With HISS, we obtain for intermetallic ZrCuAl2 (#123) a DOS within ~0.2 eV of EF of 0.277 states/eV per atom, an average band velocity magnitude at EF of 7.427 10⁵ m/s, a Voigt–Reuss–Hill shear modulus of 81.05 GPa, a Young's modulus E in the Hill approximation of 197.6 GPa, a c11 of 199.3 GPa and a c12 of 81.77 GPa.